DFT results

Within r2SCAN, Fe5Si (space group No. 65) is found to have a Drude plasma frequency of 5.06 eV, a Fermi-surface rms average of v_F of 4.51 ×10⁵ m/s, a figure of merit ρ_0λ of 10.3 ×10⁻¹⁶ Ω m², a smallest principal plasma frequency of 4.60 eV, a maximum plasma frequency of 5.42 eV and a resistivity–mean free path product along the best axis of 8.96 ×10⁻¹⁶ Ω m². Within r2SCAN+U, calcium chromite (space group No. 63) is found to have a modulus of the chromium nuclear quadrupole coupling e²Qq/h of 19.5 MHz and a position of the highest-frequency peak in the chromium NQR spectrum of 9.88 MHz.